First-principles data

We ran RPBE//r2SCAN+rVV10 on silicon (100) surface, initially bare with p(2×2) buckled dimers, with 13.5 × 10¹⁴ H atoms/cm² adsorbed (1.18 nm² cell) (remark: a rebuilt layer, which a real surface needn't reach; r2SCAN+rVV10 missed its lab check on level shifts) and found that its vacuum-level shift ΔE_vac from the unmodified surface, with the slab-interior potential as reference is -0.28 eV. We ran rev-vdW-DF2//r2SCAN+rVV10 on hydroxylated wurtzite ZnO(0001), with 5.6 bridging OH per nm², after adsorbing 3.7 HCl per nm² (1.08 nm² cell) (remark: a rebuilt layer, which a real surface needn't reach; the polar slab has an unscreened field) and found that its vacuum-level shift ΔE_vac from the unmodified surface, with the slab-interior potential as reference is 2.19 eV. We ran rev-vdW-DF2//r2SCAN+rVV10 on a restructured amorphous Si3N4 surface bearing NH2 and NH following exchange of 3.4 NH2 per nm² for bromine (1.16 nm² cell) (remark: a rebuilt layer, which a real surface needn't reach; one patch of a glass that a learned potential made) and found that its vacuum-level shift ΔE_vac from the unmodified surface, with the slab-interior potential as reference is 1.12 eV. We ran RPBE//r2SCAN+rVV10 on germanium (100) surface, initially bare with p(2×2) buckled dimers, with 9.4 × 10¹⁴ N atoms/cm² adsorbed (1.28 nm² cell) (remark: a rebuilt layer, which a real surface needn't reach; r2SCAN+rVV10 missed its lab check on level shifts) and found that its vacuum-level shift ΔE_vac from the unmodified surface, with the slab-interior potential as reference is -0.22 eV.